First-principles data

When the stacking fault in the (110) plane of MoSi$_2$ in I4/mmm, no. 139 (displacement 1/4[1-11], 3% out-of-plane compression, constant-stress work term included) is calculated with PBEsol on r2SCAN geometries (remark: the same calculation in r2SCAN missed its lab check), the fault energy is 164 mJ/m².
When the antiphase boundary on (110) in SiC in F-43m (after sliding sideways from the ideal structure, under 3% tensile strain along the plane's normal, counting the work against that constant stress) is calculated with HSE06 on r2SCAN geometries (remark: not checked against measurements), the fault energy is 2048 mJ/m².
When the (111) CTB in BeSe in F-43m, no. 216 (ortho-twin) is calculated with HSE06 on r2SCAN geometries (remark: not checked against measurements), the fault energy is 16.6 mJ/m².
When the (10-10) Holt-type IDB in InAs in P6$_3$mc, no. 186 (with an in-plane translation away from the ideal structure) is calculated with HSE06 on r2SCAN geometries (remark: not checked against measurements; the cell has little or no gap), the fault energy is 417 mJ/m².
We ran r²SCAN on the intrinsic SF on (111) in BAs in F-43m, no. 216 (free-hole density of 2×10²⁰ /cm³) (remark: not checked against measurements) and found that its fault energy is 56.2 mJ/m².
When the (10-11) CTB in Mg in P6$_3$/mmc, no. 194 is calculated with PBEsol on r2SCAN geometries (remark: not checked against measurements), the fault energy is 88.0 mJ/m².
We ran r²SCAN on the (0001) I1 intrinsic stacking fault in AlN in P6$_3$mc, no. 186 (ε$_∥$ = +2% (biaxial, in-plane, tension positive)) (remark: not checked against measurements) and found that its fault energy is 140 mJ/m².
When the APB on (112) in GaP in F-43m, no. 216 (translation state displaced in-plane from the ideal structure, arithmetic mean of two crystallographically distinct boundaries) is calculated with LDA on r2SCAN geometries (remark: not checked against measurements; the two boundaries charge each other, so it depends on their spacing), the fault energy is 761 mJ/m².